DFT results

Compound	Space group	Functional	avg. Bader vol. (Se) [Å3]	avg. Bader vol. (S) [Å3]
SeS2	P1, No. 1	r2SCAN+rVV10	30.2	25.8